Calculated properties

| formula | space group | method | shear modulus (Hill average) [GPa] | Young's modulus (Hill average) [GPa] | elastic constant C11 [GPa] | elastic constant C12 [GPa] | elastic constant C13 [GPa] | elastic constant C33 [GPa] |
|---|---|---|---|---|---|---|---|---|
| hexagonal MoSe4W | P-6m2, no. 187 | GFN1-xTB (tight binding) | 29.73 | 74.28 | 152.9 | 25.51 | 9.90 | 76.71 |